r2SCAN on an unrelaxed geometry taken from a crystal run on gaseous Co(C12H28NSi2)2 (C12H28NSi2 has SMILES CC(C)(C)C(=C[Si](C)(C)C)[N-][Si](C)(C)C), from the crystal with space group C2/c, 2 formula units per primitive cell finished: E(S = 3/2) − E(S = 1/2) = 136 kJ/mol, E(S = 5/2) − E(S = 1/2) = 445 kJ/mol